Simulation summary

| crystal | space group | theory | result | observed |
|---|---|---|---|---|
| Zr5RhCu4 | P4/mmm | r2SCAN | Zr 4d electron count per atom (filled states) 3.2; DOS-weighted average of E − EF over occupied Zr 4d states -2.18 eV; Rh 4d electron count per atom (filled states) 8.3; DOS-weighted average of E − EF over occupied Rh 4d states -3.19 eV; Cu 3d electron count per atom (filled states) 9.6; DOS-weighted average of E − EF over occupied Cu 3d states -3.36 eV | - |
| CaTi2Sb2O | P4/mmm | r2SCAN | mean Bader charge on calcium atoms 1.46 e; mean Bader charge on titanium atoms 1.42 e; mean Bader charge on antimony atoms -1.46 e; mean Bader charge on oxygen atoms -1.39 e | - |
| LiGdNiGe | F-43m | r2SCAN | E(VB) − E(VB−1) in the spin channel of the valence-band maximum 0.11 eV | - |
| SrCa2MgAg4 | R-3m | r2SCAN | Ag 4d electron count per atom (filled states) 9.9; DOS-weighted average of E − EF over occupied Ag 4d states -5.05 eV | - |
| Hf2Rh3Pt3 | Pmmm | r2SCAN | stiffness coefficient c11 381 GPa; stiffness coefficient c12 184 GPa; stiffness coefficient c13 182 GPa; stiffness coefficient c22 382 GPa; stiffness coefficient c23 182 GPa; stiffness coefficient c33 378 GPa | - |
| chalcopyrite ZnGeSb2 | I-42d | r²SCAN+rVV10 | calculated min. direct gap 0.23 eV; calculated electronic band gap Eg with SOC included 0.00 eV | - |
| Sr2AcPaAs4 | P2/m | r²SCAN+rVV10 | calculated Eg 0.5 eV | - |
| K2TlAgBr5 | Cmc21 | r²SCAN+rVV10 | minimum silver–bromine bond distance d_min 2.61 Å; minimum thallium–bromine bond distance d_min 2.95 Å; minimum potassium–bromine bond distance d_min 3.23 Å | - |
| SrAg3Au | I4mm | r2SCAN | real permittivity ε′ at 633 nm -8.0; imaginary part of the relative permittivity at 633 nm 14 | - |
| SrCu2Al3 | Cmcm | r2SCAN | Im ε_inter at ħω = 3 eV 18; Im ε_inter at ħω = 5 eV 5.0 | - |
| GdPt4In | F-43m | r2SCAN | volume-normalised absorption cross-section of a small spherical particle in water over 400–700 nm 12 μm²/μm³; volume-normalised absorption cross-section of a small spherical particle in water over 700–1350 nm 4.5 μm²/μm³ | - |
| GaF3 | Pnma | r2SCAN | formation energy from the elements -2.9 eV atom⁻¹ | GaF3 (R-3c): formation enthalpy -1163 kJ/mol, or -3.0134 eV/atom (298 K) |